Y6C2N (C2/m), (010) surface, film thickness 5.3 Å by BEEF-vdW (remark: doubtful: it includes the strain energy of another functional's geometry) → surface energy 1.42 J/m2
Mo2PtAl9 (R3), neutral vacant Mo site (next to 12 Al), 48-atom supercell by r²SCAN → density of states within about 0.4 eV of the Fermi level 0.421 states/eV per atom
YNiAl2 (Cmcm) by HSE06 → computed band gap 0.00 eV
K3ReH6 (Fm-3m), Sr substituting for K (6-fold site), 1 in every 12 substituted by LAK (remark: doubtful: it includes the strain energy of another functional's geometry) → substitution energy -0.32 eV
BeAg2SnS4 (I-4) by LDA+U → computed widest gap near the Fermi level 0.869 eV, computed gap between filled and empty levels 0.869 eV
Ru3Pt2Ni (Cm), (010) surface, film thickness 6.8 Å by HSE03 (remark: doubtful) → work function 4.59 eV
ordered Ba0.5Ca0.5RuO4 (R-3), neutral H interstitial defect, 36-atom simulation cell, with respect to the elemental phases by MACE-MPA-0 (machine-learned potential) → formation energy -1.20 eV
Eu2PBr (R-3m), (11-20) surface, film thickness 6.3 Å by PBEsol → computed band gap 0.00 eV
Fe7Co2 (P-3m1) by MEAM (force field) → volume 11.6 Å³/atom
Ge3ZnO4 (Pm) by rVV10 → formation energy -1.28 eV/atom
Pd4AuSn (C2/m), (100) surface, film thickness 16.7 Å by r2SCAN+SOC → work function 4.48 eV
Ag2NiAlTe4 (C2) by PBEsol → volume 27.8 Å³/atom